First-principles data

Task: estimate the DFT (PBE) result for GeSSe [I212121, no. 24].
Answer: me* 0.79 m_0

Task: estimate the DFT (PBEsol) result for beta-Ge3N4.
Answer: me* 0.25 m_0

Q: What does r2SCAN+D3(BJ) give for AgLuSSe [I41md, no. 109]?
A: The me* is 0.24 m_0.

Q: What does DFT (PBEsol) give for ZnMg2O3 [P-3m1, no. 164] (uniaxially strained by -1.6% along [0001])?
A: The me* is 0.31 m_0.

Task: estimate the DFT (PBE) result for La2YLuO6 [P3m1] (-2.25% biaxial strain in the (0001) plane) (remark: doubtful).
Answer: me* 1.54 m_0

Q: What does optB86b-vdW give for ScSi2TaO8 [I-4m2] (-2% uniaxial strain along [001])?
A: The me* is 1.91 m_0.

Task: estimate the DFT (PBEsol) result for Ti2N2O [Cmc21, no. 36].
Answer: me* 0.93 m_0

Q: What does DFT (PBE) give for Sn2SbS2Cl3 [Cmc21, no. 36]?
A: The me* is 0.44 m_0.

Task: estimate the DFT-LDA result for PbScPBr2 [P-6m2, no. 187].
Answer: me* 0.32 m_0

Q: What does r2SCAN meta-GGA give for ordered ZnIn0.5Al1.5O4 [R-3m, no. 166] (P = 4 GPa)?
A: The me* is 0.34 m_0.

Task: estimate the r2SCAN meta-GGA result for Sr2PbHfO6 [Fm-3m] (remark: doubtful).
Answer: me* 0.34 m_0

Task: estimate the r2SCAN meta-GGA result for AgKBr2 [P-3m1, no. 164] (with the lattice vectors of KAgCl2).
Answer: me* 0.30 m_0

Q: What does DFT (PBEsol) give for AuAgS [Cmcm, no. 63]?
A: The me* is 0.11 m_0.

Q: What does DFT (PBEsol) give for ordered Ba0.5Sr0.5ZrO3 [P4/mmm, no. 123] ((110)-plane biaxial strain: -0.8%)?
A: The me* is 0.48 m_0.

Task: estimate the r2SCAN meta-GGA result for 10H-SiC [P3m1, no. 156] (+3.6% [1-100] uniaxial strain, lateral dimensions fixed).
Answer: me* 0.47 m_0
When unstrained SiC (phase not stated) is measured, the electron mass is 0.6 m_e (mean value).

Task: estimate the GLLB-SC result for a free-standing 2D crystal of InSe (in-plane εxx = εyy = +3%).
Answer: me* 0.20 m_0

Task: estimate the DFT (PBE) result for RbLiSr2Cl6 [P4/mmm] (at 3 GPa).
Answer: me* 0.58 m_0

Task: estimate the DFT (PBEsol) result for ordered Hf0.5Ti0.5O2 [Pc, no. 7] (uniaxially strained by +1.5% along [001]) (remark: doubtful).
Answer: me* 2.72 m_0

Q: What does PBE+D3 give for SiO2 [Ima2, no. 46] ((001)-plane biaxial strain: +0.5%)?
A: The me* is 0.60 m_0.
In the lab, SiO2 (amorphous) shows an electron mass of 0.5 m_e (film, tunnelling effective mass, thermally grown thin oxide, Fowler-Nordheim tunnelling).

Task: estimate the DFT-LDA result for ordered Na0.5Li0.5Ta0.5Nb0.5O3 [R3, no. 146].
Answer: me* 1.19 m_0

Q: What does DFT (PBE) give for HfSrSe3 [Pm-3m, no. 221] (remark: doubtful: the gap is so narrow that the bands may be inverted)?
A: The me* is 0.19 m_0.

Task: estimate the DFT (PBE) result for ordered Cd0.25Mg0.75S0.5Se0.5 [P3m1, no. 156].
Answer: me* 0.20 m_0

Task: estimate the LAK result for PbLi8O6 [R-3, no. 148] (P = 2.5 GPa).
Answer: me* 0.78 m_0

Q: What does rev-vdW-DF2 give for ordered Sc2Se1.5Te1.5 [P2/m, no. 10] (remark: doubtful)?
A: The me* is 0.47 m_0.